trigonal Ge1 Si8 Sn3 in No. 156 was studied in mBEEF, where its computed width of the largest electronic gap close to EF equals 0.308 eV and its computed energy gap between occupied and unoccupied states equals 0.308 eV.

Within rev-vdW-DF2, a neutral Sn vacancy defect in orthorhombic Mg1 O2 Sn1 in No. 39 (32-atom cell) is found to have a computed width of the largest electronic gap close to EF of 1.412 eV and a computed energy gap between occupied and unoccupied states of 1.412 eV.